Calculated properties

| Formula | System | Theory | Remark | Result |
|---|---|---|---|---|
| gaseous AlH(SiH3) | name: hydrido(silyl)aluminium | G0W0@ωB97X-D3(BJ)//ωB97X-D3(BJ) | not checked against measurements | binding energy of occupied level 1 (counted from the highest, with levels of like energy grouped) 7.7 eV; binding energy of occupied level 2 (counted from the highest, with levels of like energy grouped) 10.0 eV; binding energy of occupied level 3 (counted from the highest, with levels of like energy grouped) 10.4 eV; binding energy of occupied level 4 (counted from the highest, with levels of like energy grouped) 12.5 eV; binding energy of occupied level 5 (counted from the highest, with levels of like energy grouped) 13.2 eV; binding energy of occupied level 6 (counted from the highest, with levels of like energy grouped) 13.8 eV |
| SnSSe (S-Sn-Se from the bottom) on ZrSe2 bilayer sliding from AbC AcB to AbC BaC stacking | sites lettered from the bottom, anions in capitals, strained to a common lattice | DFT (LDA) | not checked against measurements | lattice constant 3.702 Å |
| a-InGaZnO (In:Ga:Zn = 5:1:6) | In atom (with a share of the trapped electrons; neighbours O at 2.10, 2.42, 2.48, 2.49 and 2.56 Å; nearest metal Zn at 2.52 Å; 2.66 Å from the defect) at interstitial H (charge -1; as a hydroxyl; nearest metals Zn at 2.3 Å, Zn at 2.6 Å, In at 2.7 Å, In at 2.9 Å and In at 2.9 Å) | DFT-r2SCAN | such values missed their lab check, which had only other elements; a learned potential made the glass; it may ionize in a larger cell; metals trap two of the electrons, and in HSE06 such forms are almost never as stable as charge +1; includes a lasting rearrangement of the glass | quadrupole coupling C_Q of ¹¹⁵In -528 MHz; field-gradient asymmetry η 0.21 |
| gas-phase proton-transfer reaction PtCl2(CO)2 + HBr → PtBrCl(CO)2 + HCl | - | transition-state theory with Eckart tunneling on PW6B95-D3(BJ)//ωB97X-D3(BJ) | the same calculation in ωB97M-V missed its lab check on rates | log10 of the rate constant in cm³ molecule⁻¹ s⁻¹ (100 °C, high-pressure limit) -21.4; log10 of the rate constant in cm³ molecule⁻¹ s⁻¹ (200 °C, high-pressure limit) -19.7; log10 of the rate constant in cm³ molecule⁻¹ s⁻¹ (300 °C, high-pressure limit) -18.5; log10 of the rate constant in cm³ molecule⁻¹ s⁻¹ (400 °C, high-pressure limit) -17.7 |
| clean Ge(001)-2×1 | reaction Bi (adatom) + Ge (top layer) → Bi (top layer) + Ge (adatom) (incorporation of an adatom), 2.56 nm² cell | rev-vdW-DF2//r2SCAN+rVV10 | not checked against measurements | incorporation energy (negative if favourable) -0.25 eV |
| (0001) surface of α-quartz (SiO2) with 9.7 geminal silanol groups per nm² | Cl atom (in Cl5Si2; bonded to Si; one of 5 alike) of the adsorbed product of the step O-H* + Si2Cl6 → O-Si(SiCl3)Cl2* + HCl (SiCl3 = trichlorosilyl), coverage 0.70 per nm² | PBEsol ΔSCF on r2SCAN+rVV10 geometries | its lab check passed, but had no case like this; the product may have lower forms | core-level Cl 2p3/2 binding energy (from the vacuum level of the adsorbate-free surface, calibrated to one measured line) 205.89 eV |
| amorphous Al2O3 on an amorphous InGa3Zn2O8 substrate | O atom (bonded to 2 Ga at 1.85 Å and 1 Zn at 1.92 Å; 2.8 Å from the defect's centre; 1.4 Å into the amorphous InGa3Zn2O8 from the interface) at interstitial O (charge -2; 0.8 Å into the amorphous InGa3Zn2O8 from the interface) in a stack | r2SCAN ΔSCF on HSE06 geometries | atoms' shifts narrowly missed their lab check; one small model of the interface; includes a wider rearrangement of the stack; atoms move off their sites | core-level O 1s binding-energy shift (relative to the same atom without the defect) -0.48 eV |
| am-Ga2O3 | O atom (bonded to 3 Ga; 3.89 Å from the defect) at interstitial H (charge +1; as a hydroxyl; nearest metals Ga at 2.4 Å, Ga at 2.5 Å, Ga at 2.5 Å, Ga at 2.6 Å and Ga at 3.0 Å) | LAK on r2SCAN geometries | such values missed their lab check; a learned potential made the glass | quadrupole coupling C_Q of ¹⁷O 6.81 MHz |